* AgSr2O2Cl (R-3m): DFT (PBEsol) n(193 nm) 1.927, 193 nm extinction coefficient 0.487, directionally averaged long-wavelength refractive index 1.949, signed birefringence (nε − nω) -0.057
* Ag2Pd5Zr (I4/mmm): DFT (PBEsol) (remark: doubtful: two programs disagree under PBEsol) n(193 nm) 1.017
* Zn2Hg2Pd (R-3m): DFT (PBEsol) (remark: doubtful: two programs disagree under PBEsol) n(193 nm) 0.709, 193 nm extinction coefficient 1.594
* GaAl4N4As (I-4m2), uniaxial [001] strain of +1.5%: r2SCAN meta-GGA n(193 nm) 2.596, 193 nm extinction coefficient 1.796
* PdIn2F5 (P4/mmm), -1% biaxial strain in the (001) plane: DFT (PBEsol) n(193 nm) 1.371, 193 nm extinction coefficient 1.497
* AlGaAu2Y (P4/nmm): r2SCAN meta-GGA (remark: doubtful: two programs disagree under PBEsol) n(193 nm) 1.077
* GaHgIr2 (Fm-3m): MS-B86bl n(193 nm) 2.478, 193 nm extinction coefficient 2.481
* K2RbTlCl4 (P2/m): DFT (PBEsol) n(193 nm) 1.484, 193 nm extinction coefficient 0.779, directionally averaged long-wavelength refractive index 1.678
* TaCoSi (P-42m): r2SCAN meta-GGA (remark: doubtful) n(193 nm) 1.644
* HfAl2PbO6 (Amm2): DFT (PBEsol) n(193 nm) 2.376, 193 nm extinction coefficient 1.071, directionally averaged long-wavelength refractive index 2.207
* PtBaK2O4 (I-4m2), biaxial ε∥ = +2%, (001) plane: DFT (PBEsol) n(193 nm) 2.411, 193 nm extinction coefficient 1.151
* CaSbO3 (R-3): DFT (PBEsol) n(193 nm) 2.084, 193 nm extinction coefficient 1.081, directionally averaged long-wavelength refractive index 2.399
* Cu3Mo2 (P4/nmm), constrained to the Ta2Cu3 lattice: DFT (PBEsol) n(193 nm) 0.984, 193 nm extinction coefficient 2.021
* LaSeH (P-6m2): DFT (PBEsol) n(193 nm) 1.866, 193 nm extinction coefficient 2.537, directionally averaged long-wavelength refractive index 2.887, signed birefringence (nε − nω) 0.010
* Co3RuW2 (R-3m): r2SCAN meta-GGA n(193 nm) 1.216
* Ga5In3Sb5As3 (Pmm2): DFT (PBEsol) (remark: doubtful) n(193 nm) 0.742
* Pd12AuSn3 (P4/mmm): r2SCAN meta-GGA (remark: doubtful: two programs disagree under PBEsol) n(193 nm) 1.341
* Zn5Au (F-43m): DFT (PBEsol) (remark: doubtful: two programs disagree under PBEsol) n(193 nm) 0.552
* NaBrF2 (R-3m): DFT (PBEsol) (remark: doubtful: two programs disagree under PBEsol) n(193 nm) 0.755, 193 nm extinction coefficient 1.925
* Ga5In3P5As3 (Pmm2): r2SCAN meta-GGA (remark: doubtful) n(193 nm) 1.552
* AuPt2Sc (P4/mmm): DFT (PBEsol) (remark: doubtful: two programs disagree under PBEsol) n(193 nm) 1.162
* PbNiCe (P6_3/mmc): DFT (PBEsol) n(193 nm) 1.188, 193 nm extinction coefficient 2.423
* In6PSb5 (Pmmm): r2SCAN meta-GGA n(193 nm) 0.394
* Pd3Pt3Lu2 (Pmmm): r2SCAN meta-GGA (remark: doubtful: two programs disagree under PBEsol) n(193 nm) 1.253